When Ag at the Mo(110)/TiN(111) coincidence interface with Ti-terminated TiN (one solute atom per 0.98 nm², with TiN strained 0.2% and -2.7% to fit a 14:13 surface-cell match at 0.8° rotation) is calculated with DFT-r2SCAN (remark: not checked against measurements; an idealized interface, with no sites tried inside the TiN), the surface segregation energy E_seg^surf relative to substitution in bulk Mo, solute on the TiN fracture surface (negative if bound) is -2.12 eV. We ran a mean-field microkinetic model on r2SCAN+rVV10//rev-vdW-DF2 (worse than guessing on published processes) on thermal ALD of rhodium on Rh(211) with [RhCl(CO)2]2 as the precursor and B2H6 as the co-reactant (doses: 10 Pa for 2 s then 100 Pa for 10 s, with 5 s purges) (remark: this model missed its lab check; every site acts as a step edge in the model; the model has no sink for the precursor's carbon, so any that stays limits growth; saturation is unsure, as dense layers rebuild the surface; the slab's lower magnetic state isn't used; self-limited growth, with solid B2O3 favoured) and found that its net growth per cycle of rhodium at a deposition temperature of 100 °C is 9.2 atoms/nm². When a random distribution of Si on the W sublattice of W2N (ditungsten nitride) in I41/amd (concentration 5% on the tungsten sublattice, 3.1 per 100 sites overall) is calculated with LDA on PBEsol geometries (remark: many defects may have changed form on relaxing), the Fermi-level DOS per atom is 0.48 states/(eV atom). When an O atom (in C5H10O2; bonded to H and C; accepting an H bond from O) of reacted tBuCOOH (turned into C6H13O2 (with CH3 from the slab, on Si)) on α-cristobalite SiO2(101) slab terminated by 2.4 Me3SiO and 2.4 OH groups per nm² of surface (adsorbed at an areal density of 0.61/nm²) is calculated with PBEsol ΔSCF on r2SCAN+rVV10 geometries (remark: not checked against measurements; one of several forms of this termination; other products may be lower), the core-level O 1s binding-energy shift (relative to O bonded to H and C in gaseous tBuCOOH) is -1.87 eV. We ran harmonic transition-state theory on r2SCAN+rVV10//rev-vdW-DF2 on the reaction NiCp2* + H* → Ni(Cp)* + CpH* on Ni/Si-terminated NiSi(111) (remark: the same calculation in rev-vdW-DF2 missed its lab check on barriers; the surface itself rearranges; the saddle is only one stage's, and another may be higher; DFT didn't follow the whole path) and found that its log10 of the forward rate constant in s⁻¹ at 200 °C, per site at unit coverages is -5.0, its log10 of the forward rate constant in s⁻¹ at 300 °C, per site at unit coverages is -1.9, its log10 of the forward rate constant in s⁻¹ at 400 °C, per site at unit coverages is 0.3 and its log10 kb (s⁻¹ per site, unit coverages) at 300 °C is -21.7. When Mn on Si's site in 4H-SiC in P63mc (4H polytype, charge 0, spin 3/2, on the hexagonal site of Si, about C3v symmetry, nucleus: C with 4 Si at 1.88 to 1.89 Å, 4.77 Å from the atom with the most spin, mean of 3 alike) is calculated with r2SCAN on HSE06 geometries (remark: may be spin-contaminated), the site spin magnetisation (Voronoi-cell integration) is 0.005 electrons. We ran RPBE ΔSCF on r2SCAN+rVV10 geometries on a surface Mo atom (bonded to 10 Mo, and to Cl and Si of the adsorbate; 0.2 Å above the adsorbate-free surface's top heavy atom; one of 2 alike) beside reacted Si(nPr)Cl3 (split into C3H7Si (on Mo) and 3 × Cl (on Mo)) on clean (110) surface of molybdenum (adsorbed at an areal density of 0.89/nm²) (remark: its lab check passed, but had no case like this; other products may be lower) and found that its EB(Mo 3d5/2) (EF = 0, calibrated to one experimental line) is 227.83 eV and its Mo 3d5/2 core-level shift with respect to the substrate line is -0.07 eV. We ran r2SCAN+rVV10 on the reaction Si-N + HF → Si-F + H-N of one molecule with one Si-N bond in hydrogenated amorphous silicon carbonitride (SiCN:H) with 21% H (modelled as Si46N32C26H28) (at one 1.81 Å bond picked for a low transition state, with the attacked Si bonded to 2 N and 2 C, and the leaving N to 3 Si at angles of 95° and 130° to the bond, before the molecule comes) (remark: the glass is a bond-switching model) and found that its net Bader charge of the silicon atom under attack is 2.90 e and its q_Bader(leaving N) is -2.30 e. We ran ωB97M-V//ωB97X-D3(BJ) on the gas-phase dissociative ionization e⁻ + Zn(CH2SiMe3)Cl → Zn(CH2SiMe3)⁺ + Cl + 2 e⁻ (remark: not checked against measurements) and found that its Eth (thermochemical, 0 K) is 11.59 eV. When a Zn atom (bonded to 4 O at 1.94 to 2.03 Å) in amorphous indium gallium zinc oxide with an atomic ratio of In:Ga:Zn = 5:1:6 (sample 1, generated by quenching, no defect introduced) is calculated with r2SCAN with semicore states (remark: such values missed their lab check; a learned potential made the glass), the zinc-67 quadrupolar coupling C_Q is -14.0 MHz. We ran r2SCAN ΔSCF on an O atom (neighbours In at 2.07 Å (which has 5 O), In at 2.14 Å (6 O), In at 2.15 Å (5 O), In at 2.19 Å (6 O)) in amorphous indium gallium zinc oxide with an atomic ratio of In:Ga:Zn = 10:1:1 (sample 1, generated by quenching, no defect introduced) (remark: not checked against measurements; a learned potential made the glass) and found that its O 1s core-level shift (CLS) from the mean O binding energy in the pristine film is -0.07 eV. When an isolated Ca⁰–Zr⁰ atom pair (lowest-energy state found, zero impact parameter, as a function of c.m. collision energy) is calculated with scalar-relativistic LDA (remark: not checked against measurements), the r_min(E = 1 eV) is 1.923 Å, the r_min(E = 3 eV) is 1.796 Å, the r_min(E = 10 eV) is 1.582 Å, the r_min(E = 30 eV) is 1.340 Å, the r_min(E = 100 eV) is 1.056 Å and the r_min(E = 300 eV) is 0.810 Å.